First-principles data

formula	space group	case	method	result
InAs	F-43m	in tension along [221], other stresses relaxed	r²SCAN	elastic strain energy per atom under a tensile strain of 15% 135.6 meV/atom; elastic strain energy per atom under a tensile strain of 17.5% 174.7 meV/atom; elastic strain energy per atom under a tensile strain of 20% 215.0 meV/atom; elastic strain energy per atom under a tensile strain of 22.5% 255.1 meV/atom; elastic strain energy per atom under a tensile strain of 25% 292.2 meV/atom
TiN	Fm-3m	ordered alloy with Ir on 1 of 8 Ti sites, neutral Ti7IrN8 cell of symmetry Fm-3m, in tension along [100], other stresses relaxed	r²SCAN	elastic strain energy per atom under a tensile strain of 27.5% 252.9 meV/atom
W	Im-3m	ordered alloy with Be on 1 of 16 W sites, neutral W15Be cell of symmetry Pm-3m, in tension along [100], other stresses relaxed	r²SCAN	elastic strain energy per atom under a tensile strain of 1% 1.9 meV/atom; elastic strain energy per atom under a tensile strain of 2.5% 11.3 meV/atom; elastic strain energy per atom under a tensile strain of 5% 42.2 meV/atom; elastic strain energy per atom under a tensile strain of 7.5% 88.1 meV/atom; elastic strain energy per atom under a tensile strain of 10% 143.1 meV/atom; elastic strain energy per atom under a tensile strain of 12.5% 202.3 meV/atom